DFT (PBE) run on TiNb₂MoN₄ (titanium niobium molybdenum nitride) (P6̄m2), (112̄0) slab, 5.8 Å thick film finished: surface energy = 2.34 J/m2
DFT (PBE) run on LiNiO₂ (lithium nickel oxide) (I4₁/amd), (001) slab, 6.3 Å thick film finished: surface energy = 1.19 J/m2